First-principles data

1. VSiC2 in R3m: PET-OMat-S (machine-learned potential) elastic stiffness c44 52.10 GPa, Poisson's ratio νH in the Hill approximation 0.311, longitudinal acoustic velocity (polycrystalline average) 8.949 km/s, transverse elastic wave velocity in the polycrystal 4.684 km/s, Debye temperature ΘD from the average sound velocity 699.9 K
2. CsKLiSb in P2_1/m, in the CsRbLiSb lattice: DFT-PBEsol (remark: doubtful) harmonic mean of the directional hole effective masses 2.141 m0
3. BeHg3SeTe3 in Amm2: DFT-r2SCAN atomic volume 30.5 Å3/atom
4. MgInMnCl6 in P312: DFT-PBEsol density of states within about 0.2 eV of the Fermi energy 0.184 states/eV per atom, spin polarization near EF -27.93 %, max. atomic spin moment ms 4.211 μB